DFT results

Task: estimate the HSE06 result for AgCrTe<sub>2</sub> (space group #166).
Answer: magnetization M 0.8 Bohr magnetons per atom

Q: What does PBEsol give for VGe (space group #198)?
A: The N(E) within ~0.2 eV of E<sub>F</sub> is 0.536 states/eV per atom.

Q: What does PBEsol+DMFT give for SmCoSb<sub>2</sub> (space group #129)?
A: The largest paramagnetic-state d-shell local moment at long times is 0.555 μ_B and the largest instantaneous d-electron local moment is 1.456 μ_B.

Q: What does PBEsol give for Zn8SeTe7 (space group Pmm2)?
A: The E<sub>onset</sub> (α = 10 μm⁻¹) is 2.379 eV, the reflectance at 589 nm is 31.58 %, the refractive index n (λ = 589 nm) is 3.546 and the refractive index n (λ = 193 nm) is 1.399.

Q: What does PBEsol give for the (100) surface plane of BaCu<sub>8</sub>P<sub>4</sub> (space group #2) (15.1 Å film)?
A: The N(E) within ~0.2 eV of E<sub>F</sub> is 0.345 states/eV per atom.

Q: What does HISS give for a neutral H interstitial in W3VS5Se3 (space group P3m1) (36-atom cell)?
A: The total spin magnetic moment of the cell is 2 μ_B and the largest atomic spin magnetic moment is 0.797 μ_B.

Q: What does LDA give for a neutral vacancy on the gold sublattice in Ir<sub>2</sub>AuZn<sub>4</sub> (space group #65) (28-atom cell, from the pure elements) (remark: doubtful: it includes the strain energy of another functional's geometry)?
A: The defect formation enthalpy ΔH<sub>f</sub> is 1.8 eV.

Q: What does r²SCAN give for the (0001) surface of MoGe2 (space group P6222) (13.5 Å film)?
A: The surface formation energy is 1.4 J/m^2.

Q: What does PET-OMat-S+D3(BJ) (machine-learned potential) give for SrCa<sub>5</sub>Se<sub>6</sub> (space group #12)?
A: The Hill-averaged shear modulus G<sub>H</sub> is 33.83 GPa, the VRH Young's modulus is 82.50 GPa, the Poisson's ratio from the Hill-averaged bulk and shear moduli is 0.219, the polycrystalline longitudinal sound velocity is 4.832 km s⁻¹, the v<sub>t</sub> (polycrystal) is 2.897 km s⁻¹ and the θ<sub>D</sub> from the mean sound velocity is 321.5 K.

Task: estimate the r2SCAN50 result for a magnesium-on-zinc substitution (next to 1 S and 3 Se) in Cd<sub>2</sub>Zn<sub>3</sub>SSe<sub>4</sub> (space group #5) (1 in 9).
Answer: computed maximum bandgap in the neighbourhood of the Fermi energy 4.694 eV and computed energy gap between occupied and unoccupied states 4.694 eV

Q: What does HSE06 give for the (100) surface of SrAu2Al2 (space group I4/mmm) (4.3 Å film)?
A: The electron work function is 3.5 eV.

Task: estimate the PBEsol result for the (11-20) surface plane of RuRh<sub>2</sub> (space group #164) (4.0 Å film).
Answer: N(E) within ~0.2 eV of E<sub>F</sub> 1.549 states/eV per atom